Computed values

According to r2SCAN+D3(BJ), Ti4Ga3 in P6/mmm has an energy of formation of -0.5 eV/atom.

According to revTPSS, hexagonal Mo2RuAl3 intermetallic in P6_3/mmc (remark: doubtful: it includes the strain energy of another functional's geometry) has an energy of formation of -0.3 eV/atom.

At the optB86b-vdW level, tetragonal WTa2C2Si in I4mm (remark: doubtful: it includes the strain energy of another functional's geometry) shows an energy of formation of -0.2 eV/atom.

According to RPA@r2SCAN, cubic CrMn2Si (chromium manganese silicide) in Fm-3m has an energy of formation of -0.3 eV/atom.

At the SevenNet-0 (machine-learned potential) level, trigonal W3TaCN3 in P3m1 shows an energy of formation of -0.1 eV/atom.

At the OFR2 level, hexagonal LiBa2AgAs2 (lithium barium silver arsenide) in P-6m2 shows an energy of formation of -1.0 eV/atom.

According to MACE-MPA-0 (machine-learned potential), rhombohedral Y2SH4 in R-3m has an energy of formation of -1.1 eV/atom.

At the HSE06 level, orthorhombic TiSiC2 in Pmn2_1 (remark: doubtful: it includes the strain energy of another functional's geometry) shows an energy of formation of -0.2 eV/atom.